Simulation summary

formula  space group  system  measured  method  remark  result
stannite Cu$_2$CdSiTe$_4$  -  -  -  HSE06 hybrid DFT  without LO-TO splitting  highest-frequency Γ mode without LO–TO splitting 367 1/cm
YNbO4  Cmc21  -  -  r2SCAN meta-GGA  doubtful  m$_h$* (harmonic average over directions) 2.173 m_e
ScBiSe$_3$  P2$_1$/m, no. 11  -  -  DFT (PBEsol)  -  electron effective mass m* 0.54 m_e
HfGaZn  Imma, no. 74  -  -  PET-OMat-S (machine-learned potential)  -  bulk modulus B 112 GPa
CdCu$_2$Zn$_4$  I4/mmm, no. 139  -  -  PET-OMAD-S (machine-learned potential)  -  ΔH$_f$ -0.01 eV/atom
Na2CaHfTe4  P2/m  -  -  optB88-vdW  doubtful: the gap is so narrow that the bands may be inverted  electron effective mass m* 0.34 m_e
YSc$_2$AlN$_4$  Pm, no. 6  -  -  SevenNet-l3i5 (machine-learned potential)  -  frequency of the lowest Γ-point optical mode (negative values denote imaginary frequencies) 101.3 1/cm
lithium metagermanate (Li$_2$GeO$_3$)  Cc, no. 9  -  -  DFT (PBEsol)  -  bulk modulus B 71 GPa
Sr3SnSe4  Cmmm  -  -  DFT (PBEsol)  -  m$_h$* (harmonic average over directions) 0.664 m_e; Hill shear modulus 27.74 GPa; aggregate Young's modulus Y (VRH) 69.71 GPa; ν$_H$ 0.256; polycrystalline longitudinal sound velocity 4.134 km/s
BeCd2Te3  P3m1  +2.4% biaxial strain in the (0001) plane, other dimensions held  -  GW (G₀W₀@r²SCAN)  -  calculated band gap 2.00 eV
calcium peroxide (CaO$_2$)  I4$_1$/amd, no. 141  -  CaO2 (I4/mmm): density = 3.23 g/cm³  r2SCAN meta-GGA  -  D$_{calc}$ 2.361 g/cc; average nearest-neighbor distance 2.031 angstrom; length of lattice vector a 3.695 angstrom; c-axis length 14.85 angstrom; minimum Ca–neighbor distance d$_{min}$ 2.178 angstrom
molybdenum mononitride (MoN)  Pm$\bar{3}$m, no. 221  -  MoN (hexagonal): density = 9.2 g/cm³ (298 K)  r2SCAN meta-GGA  -  D$_{calc}$ 7.982 g/cc; average nearest-neighbor distance 2.047 angstrom; length of lattice vector a 4.094 angstrom; average nearest-neighbor distance at the 4-coordinate Mo site 2.047 angstrom